DFT results

| Compound | System | Functional | Remark | Energy of the most stable bound state found, relative to the separated reactants [eV] |
|---|---|---|---|---|
| fluorinated β-Ga₂O₃(010) with 11.6 F/nm² | ligand transfer F* + TiCl4 → Cl* + TiFCl3, which hands Cl to a top Ga atom (originally bonded to 3 F and 2 O; already with 2 Cl in place of as many F), 1.37 nm² slab cell | rev-vdW-DF2//r²SCAN+rVV10 | not checked against measurements; the surface is metastable, as it has a lower form | -1.50 |